{"formula": "tetragonal Ag5Al4", "sg": "I4/mmm", "case": "neutral Ag vacancy (next to 6 Ag and 6 Al), 27-atom supercell, Al-rich conditions", "xc": "DFT-HSE06", "remark": "doubtful: it includes the strain energy of another functional's geometry", "ΔEf [eV]": 0.48}
{"formula": "NiAu3", "sg": "P4/mmm", "case": "neutral C interstitial, 32-atom cell, Au-rich", "xc": "DFT-PBEsol", "ΔEf [eV]": 1.34}
{"formula": "monoclinic Na2CaZn2O4", "sg": "C2/m", "case": "neutral Li in an interstitial position, 27-atom supercell, elemental reference states", "xc": "DFT-r2SCAN", "ΔEf [eV]": 0.41}
{"formula": "tetragonal CeNi2Si2", "sg": "I4/mmm", "case": "neutral Ce vacancy, 25-atom supercell, elemental reference states", "xc": "DFT-PBEsol", "ΔEf [eV]": 4.85}
{"formula": "Bi2WO6", "sg": "P42/mnm", "case": "neutral H interstitial, 36-atom cell, from the pure elements", "xc": "DFT-HSE06", "remark": "doubtful: it includes the strain energy of another functional's geometry", "ΔEf [eV]": 2.27}
{"formula": "orthorhombic TiIr5", "sg": "Cmmm", "case": "neutral Ir vacancy (site 3 of 3), 36-atom supercell, Ir-rich conditions", "xc": "DFT-r2SCAN", "ΔEf [eV]": 2.49}
{"formula": "Zn2SnSiN4", "sg": "I-4", "case": "neutral Sn vacancy, 40-atom cell, from the pure elements", "xc": "DFT-PBEsol", "ΔEf [eV]": 7.23}
{"formula": "tetragonal SrCuSi3", "sg": "I4mm", "case": "neutral Sr vacancy, 25-atom supercell, elemental reference states", "xc": "DFT-PBEsol", "remark": "doubtful", "ΔEf [eV]": 3.15}
{"formula": "hexagonal Co3Ni3Cu", "sg": "P63/m", "case": "neutral Ni vacancy, 28-atom supercell, elemental reference states", "xc": "SevenNet-l3i5 (machine-learned potential)", "ΔEf [eV]": 1.54}
{"formula": "monoclinic InGa5P6", "sg": "P2", "case": "neutral In on the Ga site (site 2 of 3), 24-atom supercell, elemental reference states", "xc": "DFT-r2SCAN", "ΔEf [eV]": 0.44}
{"formula": "trigonal Ta4Cr2C3", "sg": "P3m1", "case": "neutral Cr self-interstitial, 36-atom supercell, elemental reference states", "xc": "GAM", "remark": "doubtful: it includes the strain energy of another functional's geometry", "ΔEf [eV]": 4.73}
{"formula": "triclinic MgGe2I6", "sg": "P-1", "case": "neutral Mg vacancy, 36-atom supercell, elemental reference states", "xc": "DFT-HSE06", "remark": "doubtful: it includes the strain energy of another functional's geometry", "ΔEf [eV]": 4.48}
{"formula": "TiSn4S5Se5", "case": "neutral S-on-Se antisite (site 5 of 5) in a sheet, 30-atom cell, from the pure elements", "xc": "DFT-HSE06", "ΔEf [eV]": -0.13}
{"formula": "tetragonal Cu8Sb", "sg": "I4/mmm", "case": "neutral B in an interstitial position, 27-atom supercell, Cu-rich conditions", "xc": "DFT-PBEsol", "ΔEf [eV]": 1.47}
{"formula": "SrMg9Y2", "sg": "R-3m", "case": "neutral Sr vacancy, 48-atom cell, from the pure elements", "xc": "r2SCAN+SOC", "remark": "doubtful: it includes the strain energy of another functional's geometry", "ΔEf [eV]": 2.34}
{"formula": "Ca2Ni4InSi3", "sg": "P-4m2", "case": "neutral Si vacancy (4-fold site), 30-atom cell, from the pure elements", "xc": "AM05", "remark": "doubtful: it includes the strain energy of another functional's geometry", "ΔEf [eV]": 1.81}